{"compound": "orthorhombic ScNi4Ge", "space_group": "#65", "method": "r²SCAN", "E_form [eV per atom]": -0.45}